r2SCAN+rVV10 run on RbZnBi (space group P63/mmc) finished: relative energy of the half-Heusler form = 295 meV per atom
r2SCAN+rVV10 run on Li3Au2In3 (space group R3m) finished: volume = 17.7 Å³ per atom